According to DFT (PBE), the Pd-Au-Sn compound Pd$_3$Au$_3$Sn$_2$ (Pmm2) has a volume per atom of 18.1 Å³/atom.